First-principles data

Task: estimate the r2SCAN+rVV10 result for CF3COOH adsorbed on bare RuAl(110) (coverage 1.00 per nm², intact).
Answer: net Bader charge of the adsorbate -0.97 e and change in work function on adsorption (ΔΦ) -0.04 eV

Task: estimate the rev-vdW-DF2 result for SiH3SiH2SiH2* on Si-terminated NiSi2(111) (remark: some starts fell apart, so it may be short-lived).
Answer: net Bader charge of the adsorbate 0.06 e, adsorption-induced work function change at a coverage of one adsorbate per 1.15 nm² -0.04 eV and highest-frequency harmonic mode of the adsorbate 2147 cm⁻¹

Q: What does rev-vdW-DF2 give for CH3C(O)CHCHCHCH adsorbed on Rh(111)?
A: The net Bader charge of the adsorbate is -0.60 e, the adsorption-induced work function change at a coverage of one adsorbate per 1.01 nm² is -0.97 eV and the highest-frequency harmonic mode of the adsorbate is 3031 cm⁻¹.

Task: estimate the rev-vdW-DF2 result for MoI2(ads) on O-precovered Mo(110) with an O areal density of 6.2 × 10^14 cm⁻² (1.12 nm² cell) (remark: the layer rearranges into a higher form than its reference, and a lower one may exist).
Answer: net Bader charge of the adsorbate -0.51 e, ΔΦ_ads -0.60 eV and highest-frequency harmonic mode of the adsorbate 204 cm⁻¹

Task: estimate the r2SCAN+rVV10 result for Ti(NMe2)4 adsorbed on Si(100)-(2×1), with one H on each dimer atom (coverage 0.85 per nm², intact).
Answer: net Bader charge of the adsorbate 0.01 e and VL shift upon adsorption -0.23 eV

Task: estimate the r2SCAN+rVV10 result for Ni(MeCp)2 adsorbed on bare Cu(111) (coverage 1.14 per nm², intact).
Answer: net Bader charge of the adsorbate 0.09 e, change in work function on adsorption (ΔΦ) -1.41 eV and absolute net spin population of the adsorbate from Hirshfeld analysis 1.71 Bohr magnetons

Q: What does rev-vdW-DF2 give for SiH2I2 adsorbed on Ni/Si-terminated NiSi(111) precovered with 2.6 Si per nm² (1.16 nm² cell)?
A: The net Bader charge of the adsorbate is 0.00 e, the ΔΦ_ads is -0.24 eV and the highest-frequency harmonic mode of the adsorbate is 2184 cm⁻¹.

Q: What does r2SCAN+rVV10 give for MoCl5 adsorbed on monolayer MoS2 (freestanding) (coverage 0.72 per nm², intact)?
A: The net Bader charge of the adsorbate is -0.06 e, the VL shift upon adsorption is 0.01 eV and the absolute net spin population of the adsorbate from Hirshfeld analysis is 1.02 Bohr magnetons.

Q: What does rev-vdW-DF2 give for TiH(NH)F adsorbed on N/Ti-terminated TiN(100)?
A: The net Bader charge of the adsorbate is -0.49 e, the adsorption-induced work function change at a coverage of one adsorbate per 1.07 nm² is 0.31 eV and the highest-frequency harmonic mode of the adsorbate is 3439 cm⁻¹.

Task: estimate the r2SCAN+rVV10 result for SiMe3(OMe) adsorbed on amorphous SiO2 with 4.1 F per nm² (coverage 0.69 per nm², intact) (remark: one small patch, and a learned potential made the glass; the surface is metastable, as it has a lower form).
Answer: net Bader charge of the adsorbate 0.04 e and VL shift upon adsorption -0.20 eV

Q: What does rev-vdW-DF2 give for the CCHCCHCC adsorbate on Ru(10-15)?
A: The net Bader charge of the adsorbate is -1.50 e, the adsorption-induced work function change at a coverage of one adsorbate per 1.35 nm² is -0.23 eV and the highest-frequency harmonic mode of the adsorbate is 2999 cm⁻¹.

Q: What does r2SCAN+rVV10 give for CH2F2-adsorbed hydroxylated anatase TiO2 (001) surface, 4.7 terminal OH groups/nm² (coverage 0.78 per nm², intact) (remark: the real surface's reconstruction is left out)?
A: The net Bader charge of the adsorbate is -0.01 e and the VL shift upon adsorption is 0.04 eV.

Q: What does rev-vdW-DF2 give for atomic H adsorbed on Al/Sc-terminated Al3Sc(111) precovered with 13.8 Al per nm² (1.16 nm² cell)?
A: The net Bader charge of the adsorbate is -0.91 e, the ΔΦ_ads is -0.02 eV and the highest-frequency harmonic mode of the adsorbate is 880 cm⁻¹.

Task: estimate the rev-vdW-DF2 result for surface-bound Mo(NH3)Cl on (001)-oriented, Mo/N-terminated beta-phase Mo2N.
Answer: net Bader charge of the adsorbate -0.10 e, adsorption-induced work function change at a coverage of one adsorbate per 1.08 nm² -0.89 eV and highest-frequency harmonic mode of the adsorbate 3444 cm⁻¹

Q: What does r2SCAN+rVV10 give for adsorbed O atom on the bare (111) surface of Cu2O (coverage 0.81 per nm²) (remark: the gap nearly closes, so it's sensitive to the cell and method; the surface is metastable, as it has a lower form; a bond of the surface opens)?
A: The net Bader charge of the adsorbate is -1.00 e, the VL shift upon adsorption is 0.24 eV and the absolute net spin population of the adsorbate from Hirshfeld analysis is 0.22 Bohr magnetons.

Q: What does rev-vdW-DF2 give for the CF2C(O)CC(CF3)O adsorbate on Ir(211)?
A: The net Bader charge of the adsorbate is -0.82 e, the adsorption-induced work function change at a coverage of one adsorbate per 1.82 nm² is 0.48 eV and the highest-frequency harmonic mode of the adsorbate is 1641 cm⁻¹.

Q: What does r2SCAN+rVV10 give for PH3 on hydroxylated monoclinic HfO2(001) with 7.6 bridging OH per nm² (coverage 0.95 per nm², intact)?
A: The net Bader charge of the adsorbate is 0.08 e and the VL shift upon adsorption is -0.45 eV.

Q: What does rev-vdW-DF2 give for CH3CH2CHC* on Si-terminated Mo3Si(110)?
A: The net Bader charge of the adsorbate is -1.20 e, the adsorption-induced work function change at a coverage of one adsorbate per 1.35 nm² is -0.22 eV and the highest-frequency harmonic mode of the adsorbate is 3011 cm⁻¹.

Task: estimate the rev-vdW-DF2 result for tmm adsorbed on Si-terminated tetragonal WSi2(112) (tmm: trimethylenemethane).
Answer: net Bader charge of the adsorbate -1.13 e, adsorption-induced work function change at a coverage of one adsorbate per 1.24 nm² -0.38 eV and highest-frequency harmonic mode of the adsorbate 3136 cm⁻¹

Task: estimate the r2SCAN+rVV10 result for tricarbonyl(2,3-dimethylbutadiene)ruthenium adsorbed on bare W(110) (coverage 0.88 per nm², intact) (remark: at best metastable, as a reacted form is lower in r2SCAN+rVV10).
Answer: net Bader charge of the adsorbate -3.25 e and change in work function on adsorption (ΔΦ) -0.94 eV

Task: estimate the r2SCAN+rVV10 result for BCl3 adsorption on clean Ia-3 Y2O3(111) (coverage 0.52 per nm², intact) (remark: at best metastable, as a reacted form is lower in r2SCAN+rVV10).
Answer: net Bader charge of the adsorbate -0.04 e and VL shift upon adsorption 0.65 eV

Q: What does r2SCAN+rVV10 give for hexafluorobutadiene adsorbed on amorphous Si3N4 with 4.3 NH2 and 4.3 NH per nm² (coverage 0.86 per nm², intact) (remark: one small patch, and a learned potential made the glass; the surface is metastable, as it has a lower form; at best metastable, as a reacted form is lower in r2SCAN+rVV10)?
A: The net Bader charge of the adsorbate is -0.05 e and the VL shift upon adsorption is 0.02 eV.

Task: estimate the rev-vdW-DF2 result for c-CH(SiI)CHCHCHCH adsorbed on the Si-terminated h-MoSi2(10-11) surface.
Answer: net Bader charge of the adsorbate -1.29 e, adsorption-induced work function change at a coverage of one adsorbate per 1.07 nm² -0.52 eV and highest-frequency harmonic mode of the adsorbate 3111 cm⁻¹

Q: What does rev-vdW-DF2 give for Rh(CH3C(O)CHC(CH2)O)(CO)2 adsorbed on Si-terminated MnP-type RhSi(011) (axes b < a < c)?
A: The net Bader charge of the adsorbate is -1.65 e, the adsorption-induced work function change at a coverage of one adsorbate per 1.58 nm² is -0.09 eV and the highest-frequency harmonic mode of the adsorbate is 3091 cm⁻¹.